First-principles data

* LiPb2O6I (space group Fm-3m), +1.5% biaxial strain in the (111) plane: PET-MAD-S 1.6 (machine-learned potential) E_strain 2.907 meV atom⁻¹, half-trace of the in-plane stress tensor (compression negative) 2.268 GPa
* Na2CaOF2 (space group P4/mmm), ε_biax = +1% in the (001) plane, all other strains zero: HSE06@PBE calculated Eg 3.76 eV
* RbBe2BO3F2 (space group R32): DFT-PBEsol average electron effective mass 0.55 mₑ
* PdNiGeSi (space group Pmc21), +1.2% uniaxial strain parallel to [100]: PET-OMat-S (machine-learned potential) E_strain 0.260 meV atom⁻¹, uniaxial stress σ (positive in tension) 0.481 GPa